| crystal | space group | functional | remark | formation energy referenced to the I4/mmm phases of Sc3Zr and Sc3Hf [meV atom⁻¹] |
|---|---|---|---|---|
| Sc9Hf2Zr | Immm, No. 71 | vdW-DF-C09 | doubtful: it includes the strain energy of another functional's geometry | 0.126 |